DFT results

r²SCAN run on 3C-silicon carbide, Mg_Si, net magnetization 3 μB (q = +1), 2 μB (q = 0) (remark: such barriers missed their lab check, and real ones can be far lower) finished: Marcus capture barrier (electron capture at charge +1) = 2.06 eV, classical capture barrier from the configuration-coordinate curves (hole capture at charge 0) = 0.00 eV, Marcus capture barrier (hole capture at charge 0) = 0.00 eV
HSE run on antiferrodistortive strontium titanate, Ir_Ti, net magnetization 3 μB (q = +2), 2 μB (q = +1) (remark: the carrier changes its orbital on the way; depends on the cell's size; may include a distortion of the host itself; such barriers missed their lab check, and real ones can be far lower) finished: Marcus capture barrier (electron capture at charge +2) = 0.41 eV, classical capture barrier from the configuration-coordinate curves (hole capture at charge +1) = 0.05 eV, Marcus capture barrier (hole capture at charge +1) = 0.05 eV
HSE run on bixbyite indium oxide [Ia-3], Se_O, net magnetization 1 μB (q = +1), 0 μB (q = 0) (remark: one charge is never the lowest (negative U); the host also self-traps holes; such barriers missed their lab check, and real ones can be far lower) finished: Marcus capture barrier (hole capture at charge 0) = 0.02 eV
DD-r²SCAN run on zinc-blende ZnS [F-43m], S on Zn's site, net spin 0 μB at charge 0 and 1 μB at charge -1 (remark: a lower electronic state was found; the carrier changes its orbital on the way; one vibration describes it poorly; such barriers missed their lab check, and real ones can be far lower) finished: Marcus capture barrier (electron capture at charge 0) = 0.11 eV, Marcus capture barrier (hole capture at charge -1) = 0.21 eV
HISS run on zinc-blende aluminum arsenide, V_As, net magnetization 1 μB (q = +2), 0 μB (q = +1) (remark: one charge is never the lowest (negative U); other motions may carry the capture; such barriers missed their lab check, and real ones can be far lower) finished: Marcus capture barrier (electron capture at charge +2) = 0.52 eV
DD-r²SCAN run on β-Si3N4 [P63/m], Hf on Si's site next to interstitial O, net spin 0 μB at charge 0 and 1 μB at charge -1 (remark: a lower electronic state was found; one charge is never the lowest (negative U); the carrier changes its orbital on the way; one vibration describes it poorly; such barriers missed their lab check, and real ones can be far lower) finished: Marcus capture barrier (electron capture at charge 0) = 0.07 eV, classical capture barrier from the configuration-coordinate curves (hole capture at charge -1) = 0.02 eV, Marcus capture barrier (hole capture at charge -1) = 0.00 eV
HISS run on rutile tin dioxide, N_O, spin-polarized, total moment 1 μB at charge state +4 and 2 μB at charge state +3, not the lowest-energy structure but a metastable one at charge state +4 (remark: it has rearranged away from the named sites; the same atoms are lower as another defect; one charge is never the lowest (negative U); an unsure charge correction; one vibration describes it poorly; from an extrapolated curve; such barriers missed their lab check, and real ones can be far lower) finished: Marcus capture barrier (electron capture at charge +4) = 0.11 eV, Marcus capture barrier (hole capture at charge +3) = 0.39 eV
r²SCAN run on baddeleyite-type hafnium oxide, N_O–N_O pair, O sites with 3 Hf ligands, mean bond length 2.08 Å, and 3 Hf ligands, mean bond length 2.08 Å, net spin moment 1 μB when the charge is +3 and 2 μB when it is +2, metastable geometry at charge +3 (remark: it has rearranged away from the named sites; the spin is unsure; such barriers missed their lab check, and real ones can be far lower) finished: Marcus capture barrier (electron capture at charge +3) = 1.04 eV
HISS run on cubic yttrium oxide, V_Y, at the Y site with 6 O neighbors (average distance 2.28 Å), spin moment 2 μB in the +1 charge state and 1 μB in the 0 charge state (remark: the carrier changes its orbital on the way; such barriers missed their lab check, and real ones can be far lower) finished: Marcus capture barrier (electron capture at charge +1) = 2.16 eV
r²SCAN run on wurtzite gallium nitride, Li_Ga–Sc_Ga pair, net magnetization 1 μB (q = -1), 0 μB (q = -2) (remark: from an extrapolated curve; such barriers missed their lab check, and real ones can be far lower) finished: Marcus capture barrier (electron capture at charge -1) = 1.06 eV, classical capture barrier from the configuration-coordinate curves (hole capture at charge -2) = 0.17 eV, Marcus capture barrier (hole capture at charge -2) = 0.06 eV
r²SCAN run on diamond cubic Si [Fd-3m], Pt on Si's site next to interstitial C, net spin 1 μB at charge +1 and 0 μB at charge 0, in a metastable form at charge 0 (remark: the same atoms are lower as another defect; a lower electronic state was found; other motions may carry the capture; such barriers missed their lab check, and real ones can be far lower) finished: Marcus capture barrier (electron capture at charge +1) = 0.96 eV
DD-r²SCAN run on zinc-blende boron nitride, Fe_B, spin-polarized, total moment 4 μB at charge state +1 and 5 μB at charge state 0, not the lowest-energy structure but a metastable one at charge state +1 (remark: a lower electronic state was found; such barriers missed their lab check, and real ones can be far lower) finished: Marcus capture barrier (hole capture at charge 0) = 0.04 eV